Calculated properties

At the r²SCAN+D4 level, Br1 F2 Sb1 [I$\bar{4}$, No. 82] shows a volume per atom of 25.8 Å³ per atom.